- AlFeMnW (F-43m), +2% biaxial strain in the (001) plane, other dimensions held: DFT-PBEsol lowest zone-center optical phonon frequency (negative if imaginary) 164.4 cm-1
- AlKSe2O8 (C2/m): DFT-r2SCAN average distance from the K site to its 2 nearest neighbors 2.803 Å
- Al4Ru5W (P4/mmm): DFT-PBEsol density of states within about 0.2 eV of the Fermi energy 0.728 states/eV per atom, Voigt–Reuss–Hill shear modulus 111.8 GPa, modulus of elasticity (Hill average) 289.5 GPa, single-crystal elastic constant C11 339.0 GPa, single-crystal elastic constant C12 167.8 GPa, single-crystal elastic constant C13 186.8 GPa
- ZnNiVTi3 (Imm2): DFT-r2SCAN volume 14.7 Å³ per atom
- KPbSeI (R3m): PET-MAD-S 1.6 (machine-learned potential) volume 36.2 Å³ per atom
- cesium hydrosulfide (P2_1/m), -0.5% biaxial strain in the (010) plane: PET-OMAD-S (machine-learned potential) volume 29.2 Å³ per atom
- B2 TiCo (Pm-3m), +2.25% shear strain between [001] and [110]: DFT (LDA) net magnetic moment μ 0.00 Bohr magnetons per atom
- Zn2TeSe (Cm): DFT-HSE06 hole effective mass (harmonic mean over directions) 0.386 m_e, Voigt–Reuss–Hill shear modulus 9.94 GPa, modulus of elasticity (Hill average) 27.35 GPa, highest Γ-point phonon frequency of the simulation cell 231.2 cm-1, enthalpy of mixing ΔH_mix from the I4/m end members ZnSe and ZnTe 20.82 meV per atom, ν_H 0.375